Calculated properties

compound & space group & system & method & result \\
\hline
Co3Ag & P-6m2 & - & PBE & density of states within about 0.2 eV of the Fermi level 0.946 states/eV per atom; mean Fermi velocity 2.914 10⁵ m/s; spin polarisation near the Fermi level -65.63 %; largest spin moment on one atom 1.693 μB \\
HfZrTiN₃ & Imm2 & - & r2SCAN+rVV10 & density of states within about 0.2 eV of the Fermi level 0.385 states/eV per atom \\
NbMnPb & P-62m & in the unit cell of NbMnGe & PBEsol & density of states within about 0.2 eV of the Fermi level 0.647 states/eV per atom; spin polarisation near the Fermi level 38.21 %; largest spin moment on one atom 0.745 μB \\
WMoGe₂Si₂ & P4mm & - & PBE & density of states within about 0.2 eV of the Fermi level 0.147 states/eV per atom \\